Compound; Symmetry; Case; Theory; Remark; Result
Si(111) with a monolayer of hydrogen (one H bound to each top Si); -; reaction Si-H* + AlMe3 → Si-AlMe2* + CH4 (ligand exchange on a hydrogen-ended surface), 1.15 nm² cell; RPBE//r²SCAN+rVV10; not checked against measurements; "pre-reaction adsorption energy (negative = energetically favorable) 0.15 eV; reaction energy after byproduct desorption, relative to the separated reactants -0.39 eV; ΔE (separated reactants → adsorbed products, before desorption) -0.22 eV; volatile by-product desorption energy -0.17 eV"
[In(C6H5O7)(H2O)3](aq); -; "octahedral, singlet, ligand bound by 1 alcohol O and 2 carboxyl O, protonated at carboxyl O; ligand, in any protonation state: citrate"; ωB97M-V/SMD//B3LYP-D4 with no outer waters; -; "Wiberg bond order from In to the ligand's alcohol O 0.42; smallest In–O_carboxyl WBI 0.35; largest Wiberg index of the In–O bonds to carboxyl donor atoms 0.38; Wiberg bond index between indium and the aqua ligand 0.30"
Ti at the coincidence-lattice interface between Cu(111) and Si-terminated 3C-SiC(111); -; most stable site, one solute atom per 0.72 nm², matched at 13:9 surface cells, rotated by 13.9°, SiC strained by -1.4% and -1.4%; r2SCAN; an idealized interface, with no sites tried inside the SiC; "distance between the titanium solute and its closest carbon neighbor 2.51 Å; distance between the titanium solute and its closest copper neighbor 2.53 Å; distance between the titanium solute and its closest silicon neighbor 2.64 Å; Q_Bader(Ti solute) 1.39 e; atomic magnetic moment of the Ti solute, Hirshfeld partitioning 0.00 Bohr magnetons; Voronoi volume of the Ti solute 12.7 Å3"
polar orthorhombic (Pca21) HfO2 with Si on 6.25% of the cation sites; -; (111) film at 0% biaxial strain, one quasi-random Hf30Si2O64 cell; r²SCAN+rVV10; -; "ECN of Si 5.3; mean bond length at Si sites 1.799 Å; ECN of Hf 6.4; mean bond length at Hf sites 2.114 Å; ECN of O 3.1; mean bond length at O sites 2.079 Å"
gas-phase dissociative electron attachment e⁻ + BCl(OMe) → BCl + OCH3⁻; -; -; B2GP-PLYP-D3(BJ)//ωB97X-D3(BJ); not checked against measurements; reaction threshold energy from thermochemistry at 0 K 2.75 eV
a-Si3N4 surface bearing 4.3 NH2 groups and 4.3 NH groups per nm²; -; "reaction [C2H2N3]* + HfCp(NMe2)3 → NMe2* + [C2H2N3]Hf(C5H5)(NMe2)2 (HfCp(NMe2)3 = (cyclopentadienyl)tris(dimethylamido)hafnium) at a full inhibitor layer of 1,2,4-triazole (bound by triazole + NH2* → C2H2N3* + NH3; 3.4 per nm²), less one molecule per cell,, 1.16 nm² cell"; r²SCAN+rVV10; "not checked against measurements; a lower path may exist; its edge-sharing tetrahedra may be unusually reactive; one patch of a glass that a learned potential made; the slab has a lower form"; "ΔE‡ relative to the separated reactants 1.04 eV; energy barrier with respect to the adsorbed state 2.20 eV"
adsorbed MoOI3 on Mo(110); -; -; rev-vdW-DF2; some starts fell apart, so it may be short-lived; "shortest adsorbate-surface Mo-Mo bond length 2.42 Å; minimum bond length from adsorbed-species iodine to surface molybdenum 2.83 Å; minimum bond length from adsorbed-species oxygen to surface molybdenum 2.06 Å; longest molybdenum-iodine bond length in the adsorbate 3.15 Å; intra-adsorbate Mo–O bond length 2.25 Å"
amorphous In-Ga-Zn oxide (In:Ga:Zn = 5:1:3); -; O atom (bonded to 3 In and 1 Zn at 1.99 to 2.31 Å), defect-free, quenched sample 2; r2SCAN; "such values missed their lab check; a learned potential made the glass"; "¹⁷O quadrupolar coupling constant C_Q 1.93 MHz; η (EFG) 0.40"
amorphous Al2O3 on the (001) surface of bixbyite In2O3; -; mean line of the regular Al atoms inside the amorphous Al2O3 in a stack; PBEsol on HSE06 geometries; "one small model of the interface; the frozen core made Al's shifts 12% off in test molecules"; atom-to-atom standard deviation σ of the Al 2p chemical shift (initial state) 0.36 eV
O_i in a-InGaZnO4 (quench rate 3 K/ps); -; charge 0, as a peroxide ion, with O bonded to Zn at 2.08 Å, Ga at 2.20 Å, Zn at 2.21 Å, and O bonded to Ga at 1.93 Å, In at 2.20 Å; r2SCAN; a learned potential made the glass; "interatomic distance in the O–O bond 1.486 Å; ω_max of the defect (harmonic, host fixed) 865 cm⁻¹; average net Bader charge on that O -0.71 e"
Ruddlesden-Popper-type Sr3Ti2O7 with barium substituting for 2 of the strontium atoms in 2 formula units; -; lowest arrangement found, stress-free, space group I4/mmm; r²SCAN+rVV10; not checked against measurements; greatest distance of any O atom from its ideal site 0.09 Å
aqueous-phase rupture of the Si–O linkage by HF in SiF3-OAs(OH)2 (a cluster mimicking oxide doped with arsenic); -; 3 further explicit waters, etchant at 1 mol/L, associative path; ωB97M-V/SMD//B3LYP-D4; "this method missed its lab check; the change with temperature is unreliable"; "largest free energy barrier at 80 °C measured from the reactants or any preceding minimum 54.2 kJ mol⁻¹; log10(k_Eyring/s⁻¹) per bond at 80 °C with 1 mol/L etchant 4.8"
gaseous TiCl(OMe)3; -; name: chlorotrimethoxotitanium; ωB97M-V//ωB97X-D3(BJ); -; energy change on structural relaxation of the cation after vertical ionization -0.90 eV
Al; Fm-3m; free-standing 2.99 nm thick (111) film, 13 atomic layers; RPBE on rescaled r²SCAN geometries; -; Fermi-level DOS per atom 0.379 states/(eV atom)
N_1 on Fe(100); -; -; RPBE; not checked against measurements; energy change on adsorbing an isolated atom on the surface (negative if bound) -6.176 eV
a-In–Ga–Zn–O with cation ratio In:Ga:Zn = 3:1:2; -; "O atom (bonded to 2 In, 1 Ga and 1 Zn; 3.20 Å from the defect) at an O vacancy holding two H (charge 0; as two H on metals; the missing O was bonded to 4 In; nearest metals In at 1.9 Å, In at 2.2 Å, In at 2.4 Å, In at 2.4 Å and Ga at 3.4 Å)"; LAK on r²SCAN geometries; "such values missed their lab check; a learned potential made the glass"; ¹⁷O quadrupolar coupling constant C_Q -2.69 MHz
Al7ScN8; #8; Mo_i center, an ordered alloy; DD-RSH-CAM; "a lower state may be missing; less sure for a partly filled d or f shell; this method missed its lab check"; "ε(2+/3+) − Ev 2.51 eV; Ec − ε(2+/3+) 3.50 eV; ε(1+/2+) − Ev 3.31 eV; Ec − ε(1+/2+) 2.70 eV; ε(0/1+) − Ev 4.72 eV; Ec − ε(0/1+) 1.29 eV"
gas-phase dissociative electron attachment e⁻ + InMe2(OtBu) → InMe(OtBu)⁻ + CH3; -; -; PBE0-D3(BJ)//ωB97X-D3(BJ); not checked against measurements; reaction threshold energy from thermochemistry at 0 K 0.85 eV
Ru substituting for Al at the Σ5 (210)[001] symmetric tilt grain boundary in L1_2-Al3Sc; -; substituting for Al 1.9 Å from the boundary plane, one solute atom per 1.12 nm²; r2SCAN; not checked against measurements; impurity segregation energy with respect to a substitutional lattice site in bulk Al3Sc (negative if bound) -0.95 eV
perovskite BaTiO3 with 2 Al for Ti and 1 O vacancy in 8 formula units; -; lowest arrangement found, stress-free, space group P4mm, pseudocubic axes a ≤ b ≤ c, single domain at 0 K and fixed strain; r²SCAN+rVV10 with PBEsol's Born charges and ε∞; "this method missed its lab check; the cell is polar, so this may be a frozen ferroelectric's response"; "dielectric constant along b between fields of ±1 MV/cm 95.9; field-induced polarization along b at 1 MV/cm 8.40 μC/cm²; energy-storage density W at E = 1 MV/cm (E ∥ b) 3.54 J/cm³"
HfZrO4 (hafnium zirconate); #7; Ta_Hf-H_i, polar orthorhombic phase, Hf and Zr in alternate (001) planes, charge -2, C1 symmetry, local vibrational mode: the highest of 3; PBEsol at r²SCAN's lattice; -; ω_harm 1797 cm⁻¹
non-crystalline In-Ga oxide of metal composition In:Ga = 3:1; -; metal atom (of those within 4 Å) whose 1s level changes most at interstitial H (charge +1); LAK on r²SCAN geometries; "such values missed their lab check, which had only other elements; a learned potential made the glass; some sites include a lasting rearrangement of the glass"; "average absolute ¹¹⁵In quadrupole coupling constant C_Q over 12 sites occupied by In 173 MHz; smallest ¹¹⁵In NMR quadrupolar coupling magnitude C_Q among 12 sites where the atom in question is indium 54 MHz; highest absolute value of C_Q(¹¹⁵In) across 12 sites occupied by indium 326 MHz; 1σ spread in the magnitude of C_Q(¹¹⁵In) across 12 In sites 79 MHz; ¹¹⁵In NMR quadrupolar coupling magnitude abs(C_Q), averaged over the 4 sites with 5 In–O bonds each 109 MHz; ¹¹⁵In NMR quadrupolar coupling magnitude abs(C_Q), averaged over the 7 sites with 6 In–O bonds each 218 MHz"
non-crystalline Al2O3 with 7.2 surface OH groups per square nanometer; -; "reaction [C5H7O2]* + MoOF4 → F* + [C5H7O2]MoOF3* at a full inhibitor layer of acetylacetone (enol) (bound by Hacac + OH* → C5H7O2* + H2O; 3.6 per nm²), less one molecule per cell,, 1.11 nm² cell, gas at 10 Pa"; transition-state theory on r²SCAN+rVV10; "not checked against measurements; one patch of a glass that a learned potential made; the product can fall back, so it assumes a further step that takes 1 s; the slab has a lower form; with estimated vibrations"; "base-10 logarithm of the per-site net rate in s⁻¹ at 250 °C, assuming no competing reactions -12.2; base-10 logarithm of the per-site net rate in s⁻¹ at 400 °C, assuming no competing reactions -12.7; base-10 logarithm of the per-site net rate in s⁻¹ at 550 °C, assuming no competing reactions -12.9"
a 6-atom Al cluster on bare cubic TaN(100), distorted; -; unreacted with the surface; PBEsol; "the same calculation in r2SCAN+rVV10 missed its lab check; a larger cell may hold a lower, longer shape; a soft, vacancy-free slab, unlike the real crystal"; energy of the heaped or upright form less the flat-lying form 0.00 eV